Calculated properties

SevenNet-l3i5 (machine-learned potential) run on Ti₂CuIn (space group P4/mmm) (remark: without LO-TO splitting) finished: top zone-centre optical mode = 230 1/cm
DFT (PBEsol) run on BaAgSeF (space group P4/nmm), +3% uniaxial strain parallel to [100] (remark: without LO-TO splitting) finished: top zone-centre optical mode = 257 1/cm